{"compound": "amorphous Ga-Zn oxide (Ga:Zn = 1:5)", "system": "Zn atom (bonded to 5 O; 3.57 Å from the defect) at an O vacancy holding one H (charge +1; as H on metal; the missing O was bonded to 4 Zn; nearest metals Zn at 1.7 Å, Zn at 2.1 Å, Zn at 2.7 Å, Zn at 2.7 Å and Ga at 3.2 Å)", "method": "HSE06 on r2SCAN geometries", "remark": "such values missed their lab check; a learned potential made the glass", "⁶⁷Zn NQCC (C_Q) [MHz]": -19.1}
{"compound": "InGaZnO4 in the amorphous phase", "system": "Zn atom (bonded to 4 O; 3.93 Å from the defect) at an O vacancy holding one H (charge +1; as H on metal; the missing O was bonded to 1 Ga and 3 Zn; nearest metals Zn at 1.8 Å, Zn at 1.9 Å, Zn at 2.6 Å, Ga at 3.0 Å and In at 3.4 Å)", "method": "LAK on r2SCAN geometries", "remark": "such values missed their lab check; a learned potential made the glass", "⁶⁷Zn NQCC (C_Q) [MHz]": -12.9}
{"compound": "amorphous mixed oxide of indium, gallium and zinc in the atomic proportions 2:2:1", "system": "Zn atom (bonded to 4 O; 2.22 Å from the defect) at interstitial H (charge -1; as a hydroxyl; nearest metals Zn at 2.2 Å, In at 2.5 Å, In at 2.6 Å, Ga at 2.7 Å and Zn at 2.7 Å)", "method": "LAK on r2SCAN geometries", "remark": "such values missed their lab check; a learned potential made the glass; metals trap two of the electrons, and in HSE06 such forms are almost never as stable as charge +1; includes a lasting rearrangement of the glass", "⁶⁷Zn NQCC (C_Q) [MHz]": -22.7}
{"compound": "amorphous mixed oxide of indium, gallium and zinc in the atomic proportions 1:3:6", "system": "Zn atom (bonded to 4 O at 1.94 to 2.03 Å), quenched sample no. 3, free of defects", "method": "r²SCAN", "remark": "such values missed their lab check; a learned potential made the glass", "⁶⁷Zn NQCC (C_Q) [MHz]": 14.3, "quadrupolar asymmetry": 0.75}
{"compound": "amorphous mixed oxide of indium, gallium and zinc in the atomic proportions 1:1:4", "system": "Zn atom (bonded to 4 O; 2.43 Å from the defect) at interstitial H (charge -1; as H on metal; nearest metals Zn at 1.7 Å, Zn at 1.8 Å, Zn at 2.4 Å, Zn at 2.6 Å and Zn at 2.6 Å)", "method": "LAK on r2SCAN geometries", "remark": "such values missed their lab check; a learned potential made the glass; usually not the lowest form at this charge; the sign means little, as η is near 1", "⁶⁷Zn NQCC (C_Q) [MHz]": 15.9}
{"compound": "amorphous mixed oxide of indium, gallium and zinc in the atomic proportions 1:1:2", "system": "Zn atom (bonded to 4 O; 3.63 Å from the defect) at interstitial H (charge -1; as a hydroxyl; nearest metals Ga at 2.5 Å, Zn at 2.8 Å, In at 2.9 Å, Ga at 3.0 Å and Zn at 3.3 Å)", "method": "HSE06 on r2SCAN geometries", "remark": "such values missed their lab check; a learned potential made the glass; metals trap two of the electrons, and in HSE06 such forms are almost never as stable as charge +1; includes a lasting rearrangement of the glass", "⁶⁷Zn NQCC (C_Q) [MHz]": 27.1}
{"compound": "non-crystalline In-Zn oxide of metal composition In:Zn = 1:3", "system": "Zn atom (bonded to 4 O; 3.97 Å from the defect) at interstitial H (charge -1; as H on metal; nearest metals Zn at 1.7 Å, Zn at 1.7 Å, Zn at 2.9 Å, In at 2.9 Å and Zn at 3.1 Å)", "method": "HSE06 on r2SCAN geometries", "remark": "such values missed their lab check; a learned potential made the glass; usually not the lowest form at this charge", "⁶⁷Zn NQCC (C_Q) [MHz]": 31.7}
{"compound": "amorphous In-Ga-Zn oxide (In:Ga:Zn = 2:1:1)", "system": "Zn atom (with a share of the trapped electrons; neighbours O at 1.93, 1.95 and 2.13 Å; nearest metal In at 2.64 Å; 1.68 Å from the defect) at an O vacancy (charge 0; the missing O was bonded to 3 In and 1 Zn; nearest metals Zn at 1.7 Å, In at 2.1 Å, In at 2.1 Å, In at 2.6 Å and In at 3.5 Å)", "method": "HSE06 on r2SCAN geometries", "remark": "such values missed their lab check; a learned potential made the glass", "⁶⁷Zn NQCC (C_Q) [MHz]": 19.4, "quadrupolar asymmetry": 0.18}
{"compound": "amorphous In-Ga-Zn oxide (In:Ga:Zn = 4:2:3)", "system": "Zn atom (bonded to 4 O; 2.55 Å from the defect) at an O vacancy holding two H (charge 0; as two H on metals; the missing O was bonded to 3 In and 1 Zn; nearest metals Zn at 2.1 Å, In at 2.2 Å, In at 2.3 Å, In at 2.5 Å and Zn at 3.1 Å)", "method": "r²SCAN", "remark": "such values missed their lab check; a learned potential made the glass", "⁶⁷Zn NQCC (C_Q) [MHz]": 13.7, "quadrupolar asymmetry": 0.58}
{"compound": "non-crystalline In-Zn oxide of metal composition In:Zn = 1:2", "system": "Zn atom (bonded to 3 O; to 4 O without the defect; 3.93 Å from the defect) at interstitial H (charge -1; as a hydroxyl; nearest metals Zn at 2.4 Å, In at 2.4 Å, In at 2.8 Å, Zn at 3.0 Å and In at 3.0 Å)", "method": "LAK on r2SCAN geometries", "remark": "such values missed their lab check; a learned potential made the glass; it may ionize in a larger cell; metals trap two of the electrons, and in HSE06 such forms are almost never as stable as charge +1", "⁶⁷Zn NQCC (C_Q) [MHz]": 9.9}
{"compound": "non-crystalline In-Zn oxide of metal composition In:Zn = 2:1", "system": "Zn atom (bonded to 4 O at 1.90 to 2.12 Å), quenched sample no. 2, free of defects", "method": "r²SCAN", "remark": "such values missed their lab check; a learned potential made the glass", "⁶⁷Zn NQCC (C_Q) [MHz]": 21.1, "quadrupolar asymmetry": 0.62}
{"compound": "amorphous mixed oxide of indium, gallium and zinc in the atomic proportions 3:1:2", "system": "Zn atom (bonded to 4 O at 1.91 to 2.09 Å), quenched sample no. 4, free of defects", "method": "LAK on r2SCAN geometries", "remark": "such values missed their lab check; a learned potential made the glass; the sign means little, as η is near 1", "⁶⁷Zn NQCC (C_Q) [MHz]": 23.3}
{"compound": "amorphous mixed oxide of indium, gallium and zinc in the atomic proportions 5:1:6", "system": "Zn atom (bonded to 4 O at 1.89 to 2.07 Å), quenched sample no. 2, free of defects", "method": "r²SCAN", "remark": "such values missed their lab check; a learned potential made the glass", "⁶⁷Zn NQCC (C_Q) [MHz]": 34.2, "quadrupolar asymmetry": 0.67}